Computed values

| crystal | space group | system | functional | remark | result |
|---|---|---|---|---|---|
| wurtzite GaN | P63mc | Cd on Ga's site next to Fe on Ga's site, charge -1, spin 5/2, about Cs symmetry, nucleus: N with 1 Fe at 1.90 Å, 2 Ga at 1.90 Å and 1 Cd at 2.19 Å, 1.9 Å from the atom with the most spin | r²SCAN on HSE06 geometries | in a test radical the isotropic part was over 25% off the all-electron value | a_iso(¹⁴N) 7.70 MHz; dipolar hyperfine coupling T of ¹⁴N (A∥ = A_iso + 2T) 0.80 MHz |
| aluminum nitride | - | complex of Al-site Li and N-site S (Li_Al–S_N), charge +1, spin 1, about Cs symmetry, nucleus: N with 3 Al at 1.89 to 1.93 Å and 1 Li at 2.10 Å, with the most spin, mean of 2 alike | r²SCAN on HSE06 geometries | in a test radical the isotropic part was over 25% off the all-electron value | a_iso(¹⁴N) 21.4 MHz; dipolar hyperfine coupling T of ¹⁴N (A∥ = A_iso + 2T) 17.1 MHz |
| zinc-blende boron nitride | - | complex of B-site Mg and a N vacancy (Mg_B–V_N), charge +1, spin 1/2, about C3v symmetry, nucleus: N with 4 B at 1.49 to 1.61 Å, 1.49 Å from the atom with the most spin, mean of 6 alike | DD-PBE0 on HSE06 geometries | - | a_iso(¹⁴N) 0.78 MHz; dipolar hyperfine coupling T of ¹⁴N (A∥ = A_iso + 2T) 1.33 MHz; CQ(¹⁴N) -0.82 MHz; Voronoi atomic spin population ρ 0.019 electrons |